Calculated properties

We ran r²SCAN+U on Co2FeSnO6 (R3) and found that its elastic stiffness C11 is 333 GPa, its elastic stiffness C12 is 158 GPa, its elastic stiffness C13 is 133 GPa, its elastic stiffness C33 is 290 GPa, its elastic stiffness C44 is 91.8 GPa and its elastic stiffness C14 is 5.3 GPa.
We ran r²SCAN+rVV10 on Bi3S4 (C2/m) and found that its plasma frequency is 2.71 eV, its r.m.s. Fermi speed is 5.09 ×10⁵ m/s, its electrical resistivity times electron MFP is 36.4 ×10⁻¹⁶ Ω m², its lowest free-carrier plasma energy is 1.39 eV, its largest principal plasma frequency is 3.31 eV and its ρλ product along the best axis is 23.8 ×10⁻¹⁶ Ω m².